Computed values

With DD-PBE0 on HSE06 geometries, we obtain for Te on O's site in bixbyite In2O3 (space group Ia-3) (charge +1, spin 1/2, about C1 symmetry, nucleus: In with 6 O at 2.16 to 2.21 Å, 5.2 Å from the atom with the most spin) (remark: this charge is never the stable one) a ¹¹⁵In nuclear quadrupole coupling constant of 150 MHz and a Voronoi spin population of the atom of 0.003 electrons.
With PBEsol on HSE06 geometries, we obtain for Ga-site Rh in InGaZnO4 (space group P2/m) (Ga and Zn ordered in rows, charge 0, spin 1, about Cs symmetry, nucleus: In with 6 O at 2.16 to 2.24 Å, 3.67 Å from the atom with the most spin) a ¹¹⁵In nuclear quadrupole coupling constant of 191 MHz and a Voronoi spin population of the atom of 0.001 electrons.